Tl2CaC2 (P-3m1) by rev-vdW-DF2 -> calculated VBM–CBM gap 0.0 eV